{"compound": "organosilicate glass (SiCOH) with CH3/Si = 2/3 (Si₂₇C₁₈O₄₅H₅₄ model)", "system": "reaction Si-CH3 + HBr → Si-Br + CH4 of one molecule with one Si-CH3 bond, at one 1.83 Å bond picked as typical, with the attacked Si bonded to 3 O and 1 C, and the leaving C to 3 H and 1 Si at angles of 109°, 110° and 113° to the bond, before the molecule comes", "method": "r2SCAN+rVV10", "remark": "the glass is a bond-switching model", "Bader charge on the attacked Si atom [e]": 3.15, "Bader charge on the leaving C atom [e]": -0.70}